Simulation summary

4H-SiC, defect pair of H in an interstitial position and vanadium at the Si position, 4H polytype, charge -1, spin 1/2, on the hexagonal site of Si, about Cs symmetry, nucleus: C with 3 Si at 1.84 to 1.87 Å and 1 V at 2.00 Å, 2.0 Å from the atom with the most spin, mean of 2 alike by hybrid DFT (HSE06) (remark: a mean over unlike nuclei or directions) -> A_iso(¹³C) -17.3 MHz, ¹³C anisotropic hyperfine parameter b (A∥ = a + 2b) 1.27 MHz, site spin magnetisation (Voronoi-cell integration) -0.016 electrons, local s-channel spin population (PAW-sphere projection) -0.003 electrons, N_p↑ − N_p↓ in the atom's PAW sphere -0.018 electrons
freestanding (010)-oriented HfO2 thin film 6 cation layers thick, cut from the ferroelectric orthorhombic Pca2_1 phase, polar axis c, 2×1 cell, bare, doped with 1 Ti for Hf per 53 Å² cell, dopants in the outermost cation layer at the face with the higher vacuum level before doping by LDA on r²SCAN+rVV10 geometries (remark: not checked against measurements) -> energy of solution of rutile TiO2 with formation of monoclinic HfO2 -0.624 eV per Ti, Δ(ΔE_vac) on doping (higher minus lower vacuum-level face of the undoped film) -0.18 eV
splitting of surface-bound HCOOH into surface-bound HCOO and one hydrogen adatom on rhodium (111) precovered with methylcyclopentadienyl at an areal density of 1.9 nm⁻², simulation cell of 1.57 nm² in the surface plane by RPBE//rev-vdW-DF2 -> reverse activation barrier from the separately adsorbed products 0.79 eV
hexagonal GaN, H(i)–Sn(Ga) complex, net magnetization 1 μB (q = +1), 0 μB (q = 0), metastable geometry for q = 0 by r²SCAN + one-dimensional multiphonon theory with HSE06 coupling (remark: one charge is never the lowest (negative U); from an extrapolated curve; near or past the s-wave limit, so it only shows fast capture; such values missed their lab check badly, and real capture can be far faster) -> σ_n (direct multiphonon, 300 K, q = +1) 8e-13 cm²
La/V co-substituted Pca2₁ Hf0.5Zr0.5O2 (La on 9.38% of cation sites, V on 9.38% of cation sites), fully relaxed, single Hf13Zr13La3V3O64 SQS by DFT (r2SCAN) (remark: not checked against measurements; the polar phase is strongly distorted; uncertain, as one strain is very soft) -> B_VRH 70 GPa, polycrystalline shear modulus in the Hill approximation 40 GPa
ordered Hf0.5Zr0.5O2 (space group Pc), Al(Hf)–Al(Hf) complex, polar orthorhombic phase, Hf and Zr in alternate (001) planes, charge -1, spin 1/2, about C1 symmetry, nucleus: O with 1 Al at 2.03 Å, 1 Hf at 2.05 Å, 1 Zr at 2.18 Å and 1 O at 2.24 Å, 2.24 Å from the atom with the most spin by hybrid DFT (HSE06) (remark: this charge is never the stable one) -> N_p↑ − N_p↓ in the atom's PAW sphere 0.201 electrons
the reactant complex of the gas-phase ligand exchange WHBr4 + AlH3 → WH2Br3 + AlH2Br, doublet by ωB97X-D3(BJ) -> scissile W–Br bond distance 2.44 Å, W-Br MBO (bond broken on reaction) 1.17, scissile Al–H bond distance 1.74 Å, Al-H MBO (bond broken on reaction) 0.36, W-H internuclear distance for the bond formed in going from reactants to products 1.80 Å, Mayer bond index of the W-H bond that the reaction creates 0.53
w-AlN, Sc(Al)–O(N) complex, charge 0, spin 1/2, about C1 symmetry, nucleus: Al with 4 N at 1.87 to 1.90 Å, 5.31 Å from the atom with the most spin by hybrid DFT (HSE06) (remark: the isotropic part lacks core polarization) -> smallest-magnitude principal value of the ²⁷Al hyperfine tensor 26.2 MHz, intermediate-magnitude principal component of A(²⁷Al) 26.4 MHz, largest-magnitude principal value of the ²⁷Al hyperfine tensor 31.2 MHz
a-In-Zn-O (cation ratio In:Zn = 1:5), O atom (bonded to 1 In and 3 Zn; 3.17 Å from the defect) at an O vacancy holding one H (charge -1; as H on metal; the missing O was bonded to 4 Zn; nearest metals Zn at 1.9 Å, Zn at 1.9 Å, Zn at 2.0 Å, Zn at 2.5 Å and In at 3.0 Å) by DFT (r2SCAN) (remark: such values missed their lab check; a learned potential made the glass; it may ionize in a larger cell; metals trap two of the electrons, and in HSE06 such forms are almost never as stable as charge +1) -> C_Q(¹⁷O) 2.53 MHz, quadrupole asymmetry parameter η 0.51
ZrBr3 adsorbed on Al-terminated D023-ZrAl3(110) by optB88-vdW//rev-vdW-DF2 (remark: the same calculation in rev-vdW-DF2 missed its lab check on binding energies) -> adsorption Gibbs free energy ΔG_ads(T, p) at T = 200 °C and p = 10 Pa, harmonic approximation -1.63 eV, adsorption Gibbs free energy ΔG_ads(T, p) at T = 300 °C and p = 10 Pa, harmonic approximation -1.35 eV, adsorption Gibbs free energy ΔG_ads(T, p) at T = 400 °C and p = 10 Pa, harmonic approximation -1.07 eV
clean (111) surface of iridium, band of the antisymmetric deformation of CH3 bonded to C (mixed with the bend of CH bonded to two C and Ru; 2 modes per cell) at the reacting site after the step Ru(EtCp)2 → C14H17Ru* + H* (Ru(EtCp)2 dissociates at a C-H bond of an ethyl's CH3), lateral cell size 1.0 nm² by rev-vdW-DF2 (remark: not checked against measurements; the product may have lower forms) -> surface-normal component of the infrared intensity per cell 1.1 km/mol
aniline adsorbed on fluorinated MgO(111), with 13.1 bridging F per nm², undissociated, 1.09 molecules/nm² by r²SCAN+rVV10 (remark: not checked against measurements) -> energy of adsorption, negative when adsorption is favorable -0.50 eV